compound; system; theory; remark; ⟨ICOHP⟩ of F–Cu bonds, added F bound to 3 Cu [eV]; ICOBI-derived mean bond order of F–Cu bonds formed by added F having 3 Cu in the first coordination shell
clean Cu(111) surface after uptake of 27.3 F atoms/nm²; periodic surface cell, 0.66 nm² in area; r²SCAN+rVV10; "a rebuilt layer, which a real surface needn't reach; from a provisional projection"; -1.38; 0.16